1. beta-Ga2O3, Gd_Ga center, charge-neutral, on the Ga(oct) sublattice: PBEsol on-site spring constant k_min of gadolinium in the most compliant direction 14.0 eV/Å², on-site force constant of Gd along the intermediate principal axis 19.2 eV/Å², on-site spring constant k_max of gadolinium in the direction of greatest stiffness 23.4 eV/Å²